{"compound": "Zn2B2O5", "space_group": "P-1", "method": "DFT-r2SCAN", "energy above hull (E_hull) [meV per atom]": 53, "atomization energy per atom [eV atom⁻¹]": 5.44, "density [g cm⁻³]": 4.45}